First-principles data

According to r²SCAN+U, tetragonal CmVO4 (#88) has a formation energy from the elements of -3.09 eV/atom.

According to r²SCANh, Li5BaYHgSb4 (P3m1) has a calculated min. direct gap of 0.49 eV, a density of 5.41 g cm⁻³ and a formation energy with respect to competing phases of 22 meV atom⁻¹.

At the r²SCAN+U level, calcite-type ferric borate (temperature: 300) shows a four-phonon contribution to the total scattering rate of heat-carrying phonons at 300 K (BTE, r2SCAN+U) of 3.8 % and a thermal-conductivity-weighted median phonon mean free path Λ50 at 300 K (Boltzmann transport, r2SCAN with Hubbard U) of 36.4 nm.

At the DFT-r2SCAN level, rhombohedral TlBa2Sr2V3O12 (#166) shows a magnetic moment per atom of 0.00 μ_B/atom.

At the r²SCANh level, tetragonal Au4SiO8 (#88) shows a calculated min. direct gap of 1.41 eV and a density of 8.35 g cm⁻³.

At the DFT-r2SCAN level, trigonal Ti2Be2C3 (#164) shows a plasma energy ħω_p (r2SCAN) of 3.03 eV, a 300 K resistivity of 8-nm-wide square nanowires calculated with the r²SCAN functional of 34.7 μΩ-cm, a r2SCAN electron-phonon resistivity at 77 K in the Ziman approximation of 0.56 μΩ-cm, a Drude relaxation time at 300 K (r2SCAN) of 33.1 fs, a relative temperature coefficient of the electron-phonon resistivity, d(ln ρ)/dT, at 300 K of 0.566 % per K and a r2SCAN electrical resistivity anisotropy ratio (max/min) of 3.69.

According to r²SCAN+rVV10, rhombohedral Sr11O8 (#166) has a magnetic moment per atom of 0.00 μ_B/atom.

According to DFT-r2SCAN, Ba2Ti3SnO9 (Pmm2) has a density of 5.71 g cm⁻³ and a crystal binding energy relative to isolated atoms of 6.22 eV/atom.

At the linear response in r²SCAN level, Ti3Co3BeB2 (P-62m) (spin-orbit: if heavy) shows an EPC constant λ (r2SCAN, SOC-corrected where applicable) of 0.29.

According to DFT-r2SCAN, tetragonal FeNi8 (#139) has a magnetic moment per atom of 0.96 μ_B/atom.

According to r²SCAN+rVV10, cubic LiMg6ScO8 (#225) has a cell volume per atom of 9.4 Å3/atom.

At the DFT-r2SCAN level, trigonal ZnAl3ON3 (#156) shows a K0 of 196 GPa.